{"compound": "perovskite-structured SrSnO3", "system": "(110) film at 0% biaxial strain, space group P-1", "method": "DFT-LDA", "remark": "not checked against measurements; functionals give different space groups", "calculated band gap [eV]": 2.27}
{"compound": "monolayer SnS2 on monolayer ZrS2 in antiparallel AbC AcB stacking", "system": "sites lettered from the bottom, anions in capitals, strained to a common lattice", "method": "HSE06 on r2SCAN+rVV10 geometries", "remark": "not checked against measurements", "calculated band gap [eV]": 1.99}
{"compound": "defect-pyrochlore-type PbZrO3", "system": "stress-free, space group Ima2", "method": "HSE06 on r2SCAN+rVV10 geometries", "remark": "not checked against measurements; the defect-pyrochlore cell's phonons weren't tested", "calculated band gap [eV]": 3.19}
{"compound": "(Lu, Nb) co-doped monoclinic ZrO2 (P21/c) with 12.5% Lu and 12.5% Nb on the cation sites", "system": "stress-free, one quasi-random Zr24Lu4Nb4O64 cell", "method": "HSE06 on r2SCAN+rVV10 geometries", "remark": "not checked against measurements", "calculated band gap (counting any defect levels) [eV]": 4.36}
{"compound": "perovskite SrTiO3 with 1 Sr vacancy and 1 O vacancy in 4 formula units", "system": "lowest arrangement found, stress-free, space group P1", "method": "GGA-PBEsol", "remark": "not checked against measurements", "calculated band gap [eV]": 2.17}
{"compound": "the 180° domain wall on (11-20) in wurtzite ZnO", "system": "the armchair inversion boundary, at +4% biaxial strain across the polar axis", "method": "HSE06 on r2SCAN+rVV10 geometries", "remark": "not checked against measurements; small changes of the gap are unreliable", "calculated band gap (of a single domain, on the supercell's k-mesh) [eV]": 2.50, "calculated band gap (with the walls, on the supercell's k-mesh) [eV]": 2.50, "E_VBM − E_VBM(single domain) [eV]": 0.01, "CBM shift with respect to the single domain [eV]": 0.01}
{"compound": "180° DW on (31-40) in wurtzite-type BeO", "system": "an IDB* with a kink every 3½ cells, whose step moves those kinks, at -4% biaxial strain across the polar axis", "method": "r2SCAN+rVV10", "remark": "not checked against measurements; small changes of the gap are unreliable", "calculated band gap (of a single domain, on the supercell's k-mesh) [eV]": 9.02, "calculated band gap (with the walls, on the supercell's k-mesh) [eV]": 9.07, "E_VBM − E_VBM(single domain) [eV]": -0.04, "CBM shift with respect to the single domain [eV]": 0.01}
{"compound": "layer-ordered wurtzite GaN with Sc on 33.3% of cation sites, filling one basal plane after the next adjacent one", "system": "stress-free, Ga32Sc16N48 cell, uniform polarization reversal through the layered hexagonal structure", "method": "HSE06 on r2SCAN+rVV10 geometries", "calculated band gap (at the transition state) [eV]": 2.79}
{"compound": "tetragonal (P42/nmc) ZrO2 with Ti on 12.5% of the cation sites", "system": "clamped to the polar phase's (111) plane at -2% biaxial strain, in its own lowest orientation, one quasi-random Zr28Ti4O64 cell", "method": "r²SCAN", "remark": "not checked against measurements; the tetragonal cell is distorted, and is tetragonal only on average", "calculated band gap (counting any defect levels) [eV]": 3.54}
{"compound": "Ga,Ta co-doped antipolar orthorhombic Pbca HfO2 with 12.5% Ga and 12.5% Ta on the cation sites", "system": "stress-free, one quasi-random Hf24Ga4Ta4O64 cell", "method": "HSE06 on r2SCAN+rVV10 geometries", "remark": "not checked against measurements", "calculated band gap (counting any defect levels) [eV]": 5.17}
{"compound": "stack of α-In2Se3-type Ga2Se3 (fourfold side down), α-In2Se3-type Ga2Se3 (fourfold side down) and α-In2Se3-type Ga2Se3 (fourfold side up) (bottom to top) in AbBcA BaAcB AcBbA stacking", "system": "sites lettered from the bottom, anions in capitals", "method": "rev-vdW-DF2 with spin-orbit coupling", "remark": "not checked against measurements; rough, as the gap is nearly or fully closed", "calculated band gap [eV]": 0.05}
{"compound": "a 5-layer stack of BN in Ab Bc Ab Ca Ab stacking", "system": "sites lettered from the bottom, anions in capitals", "method": "HSE06 on r2SCAN+rVV10 geometries", "remark": "not checked against measurements", "calculated band gap [eV]": 5.55}
{"compound": "RP-phase Ba2HfO4", "system": "(001) film at -2% biaxial strain, space group I4/mmm", "method": "HSE06 on r2SCAN+rVV10 geometries", "remark": "not checked against measurements", "calculated band gap [eV]": 4.81}
{"compound": "Sc-doped wurtzite AlN with Sc on 12.5% of cation sites", "system": "stress-free, one quasi-random Al42Sc6N48 cell", "method": "r2SCAN+rVV10", "remark": "the same calculation in HSE06 missed its lab check", "calculated band gap (counting any defect levels) [eV]": 4.57}
{"compound": "Ge-substituted Pbca Hf0.5Zr0.5O2 (antipolar orthorhombic), Ge/(all cations) = 6.25%", "system": "clamped to the polar phase's (111) plane at -2% biaxial strain, in its own lowest orientation, one quasi-random Hf15Zr15Ge2O64 cell", "method": "HSE06 on r2SCAN+rVV10 geometries", "remark": "not checked against measurements", "calculated band gap (counting any defect levels) [eV]": 5.22}
{"compound": "monoclinic (P21/c) Hf0.5Zr0.5O2 with Be on 6.25% of the cation sites and compensating vacancies on 3.12% of the O sites", "system": "stress-free, one quasi-random Hf15Zr15Be2O62 cell", "method": "r2SCAN+rVV10", "remark": "not checked against measurements", "calculated band gap (counting any defect levels) [eV]": 4.20}